According to HSE06 on r2SCAN geometries, one Mo interstitial in carbon-doped oxide (SiCOH) with one in four bridges being CH2 (net charge +1, Fermi energy at midgap, cell average over ground-state sites) (remark: not checked against measurements; the glass is a bond-switching model) has an E_sol (ref. free Mo atom) of -0.88 eV. According to RPBE ΔSCF on r2SCAN+rVV10 geometries, an S atom (bonded to H and C, and to Ni of the surface) of intact adsorbed EtSH on NiAl(110) (clean surface) (θ = 1.08 nm⁻²) (remark: its lab check passed, but had no case like this) has a S 2p3/2 core-electron binding energy (CEBE) from E_F on a scale anchored to one measured line of 163.67 eV. At the rev-vdW-DF2 level, subsurface fluorine occupying an interstitial position in Si-terminated TaSi2(10-12) (1.0 F atoms/nm², lowest-energy site within 2.15 Å below the surface) (remark: a host atom moved far off its site) shows a max. host atom displacement of 1.20 Å and a host strain energy E_strain of 1.69 eV. At the r2SCAN level, H interstitial in an amorphous In-Ga mixed oxide (In:Ga = 3:1 by moles of metal) (mean value over the sites) (remark: a learned potential made the glass; not checked against measurements; in r2SCAN it would probably ionise first at some sites) shows a lowest single-jump barrier, M–H → M′–H, charge -1 of 0.73 eV. According to ωB97M-V//ωB97X-D3(BJ), the gas-phase dissociation YCl3(OMe2)⁺ → YCl2(OMe2) + Cl⁺ (remark: not checked against measurements) has a dissociation energy D_0 of 8.86 eV. According to transition-state theory on rev-vdW-DF2//r2SCAN+rVV10, the reaction Mo(NMe2)4 → C8H23MoN4* + H* (by C-H scission; Mo(NMe2)4 = tetrakis(dimethylamido)molybdenum) on clean C54-TiSi2(001) surface (1.57 nm² supercell, gas pressure 10 Pa) (remark: this method missed its lab check on sticking probabilities; other bonds change too; the slab has a lower form) has an E_a(from adsorbed state, 250 °C) in the Arrhenius rate law of 0.57 eV, a log10[k(250 °C)/s⁻¹] for the adsorbed precursor state reacting of 6.9, a log10 of the rate constant of the reverse reaction in s⁻¹ at 250 °C of 11.6 and a log10 of the reaction probability per surface collision at 250 °C of 0.0. According to transition-state theory on rev-vdW-DF2//r2SCAN+rVV10, the reaction MoCp2H2 → MoH(C5H5)2* + H* (MoCp2H2 = bis(cyclopentadienyl)dihydridomolybdenum) at a full inhibitor layer of acetylacetone (enol) (bound by Hacac → C5H7O2* + ½ H2; 3.3 per nm²) on clean molybdenum (110) surface (1.54 nm² supercell, gas pressure 10 Pa) (remark: not checked against measurements; a structure isn't fully relaxed; from a constrained structure, not a true saddle; the final products' energy is unknown; the top may be a constrained point on the way into the layer; with estimated vibrations) has a base-10 logarithm of the per-site net rate in s⁻¹ at 150 °C, assuming no competing reactions of -65.0, a base-10 logarithm of the per-site net rate in s⁻¹ at 250 °C, assuming no competing reactions of -52.8 and a base-10 logarithm of the per-site net rate in s⁻¹ at 350 °C, assuming no competing reactions of -44.5. According to r2SCAN+rVV10, rutile TiO2 codoped with 1 La_Ti and 1 Ta_Ti per 16 f.u. (stress-free P1 cell, most stable atomic arrangement found, axes from the ideal rutile unit cell (a ≤ b)) (remark: not checked against measurements; the rutile cell is partly reconstructed; the rutile cell can't hold a distortion that may lower it) has a cell parameter a of 4.634 Å, a lattice parameter b of 4.647 Å, a cell parameter along the c axis of 3.023 Å, a V_cell/Z of 32.54 Å³ and a maximum absolute deviation of the lattice angles α, β, γ from 90° of 1.2 deg. According to harmonic transition-state theory on r2SCAN+rVV10//rev-vdW-DF2, the reaction Ru(acac)3* → Ru(acac)2* + acac* on Ru(0001) precovered with 3.8 NH per nm² (1.59 nm² cell, acac: acetylacetonate) (remark: the same calculation in rev-vdW-DF2 missed its lab check on clean surfaces' barriers; the barrier may be too high, as the path starts above the reactants' lowest state; any barrier to entering the layer is left out; DFT didn't follow the whole path; may be too fast, as any rise to the separated fragments isn't counted) has a common logarithm of the reaction probability per surface collision from the gas phase at 300 °C, layer blocking not included of 0.0. At the HISS level, a hole-induced peroxide defect in amorphous InGaZnO4 (self-trapped holes, net charge +2) (on atoms within a few angstroms of one oxygen site at the valence band top, originally bonded to gallium at 1.79 Å and zinc at 1.90 and 2.05 Å) (remark: a learned potential made the glass; not checked against measurements, and a related check on crystals missed; a single hole may be bound too weakly; one site in one model) shows a correlation energy U of -0.49 eV. According to optB88-vdW//r2SCAN+rVV10, the reaction [C5H7O2]* + Hf(NMe2)4 → NMe2* + [C5H7O2]Hf(NMe2)3* (Hf(NMe2)4 = tetrakis(dimethylamido)hafnium) at a full inhibitor layer of acetylacetone (enol) (bound by Hacac + OH* → C5H7O2* + H2O; 2.0 per nm²), less one molecule per cell, on OH-terminated amorphous TiO2 (4.1 OH nm⁻²) (1.46 nm² supercell) (remark: not checked against measurements; one patch of a glass that a learned potential made) has a ΔE, separated reactants → adsorbed products of -1.52 eV. At the r2SCAN level, a Ga atom (bonded to 5 O; to 6 O without the defect; 3.65 Å from the defect) at interstitial H (charge -1; as a hydroxyl; nearest metals In at 2.6 Å, In at 2.7 Å, Ga at 2.9 Å, Ga at 3.0 Å and Ga at 3.2 Å) in amorphous InGaO_x (In/Ga = 1/2) (remark: not checked against measurements; a learned potential made the glass; metals trap two of the electrons, and in HSE06 such forms are almost never as stable as charge +1; includes a lasting rearrangement of the glass; without the cell's charged background, about 0.2 eV higher per unit of positive charge; with the core hole its sign may differ) shows an initial-state Ga 1s binding energy relative to the average for gallium in the defect-free film of -0.34 eV and a defect-induced initial-state shift in the Ga 1s binding energy of the same atom of 0.06 eV. At the r2SCAN+rVV10 level, Ti-doped tetragonal ZrO2 (P42/nmc) with 6.25% of the cation sites substituted (+1% biaxial strain relative to the polar phase's (001) plane, lowest-energy orientation for this phase, one Zr30Ti2O64 SQS cell) (remark: the tetragonal cell is distorted, and is tetragonal only on average) shows a volume/cation of 34.19 Å³ and an average biaxial film stress σ_f (compressive negative) of 2.7 GPa. At the r2SCAN+rVV10 level, adsorbed atomic oxygen on (0001)-oriented Co bearing a complete hydrogen adlayer in fcc hollows (θ = 1.19 nm⁻²) (remark: at best metastable, as a reacted form is lower in r2SCAN+rVV10; a bond of the surface opens) shows an energy cost of deforming the surface to its adsorbed geometry of 0.96 eV, an adsorbate-surface interaction energy E_int at the adsorbed geometry of -4.97 eV, a nonlocal dispersion contribution to the adsorption energy of -0.13 eV, a change in zero-point vibrational energy on adsorption of 0.08 eV and a highest harmonic vibrational frequency of the adsorbate of 546 1/cm. At the HSE06 level, an oxygen divacancy (v_{O}–v_{O}) in cubic Y2O3 (charge +1, spin 1/2, about C2 symmetry, nucleus: O with 4 Y at 2.25 to 2.36 Å, 4.72 Å from the atom with the most spin, mean of 2 alike) shows an a_iso(¹⁷O) of -4.26 MHz, a uniaxial hyperfine constant b of the oxygen-17 nucleus (A∥ = a + 2b) of -1.09 MHz, a ¹⁷O NQCC of 0.53 MHz, an EFG asymmetry parameter η of 0.75, a ∫(ρ↑ − ρ↓) dV over the atom's Voronoi cell of 0.019 electrons and a p contribution to the site's PAW-sphere spin magnetisation of 0.003 electrons. According to r2SCAN+rVV10, a free-standing HfO2 slab (parent phase: monoclinic P21/c, orientation: (001), cation layers: 6) (peroxide-type oxygen adsorption on both sides, 1 O per side per 26 Å² cell) (remark: not checked against measurements; the k-mesh can miss a band edge) has a bulk-referenced electron affinity (average of the two surfaces) of 3.36 eV.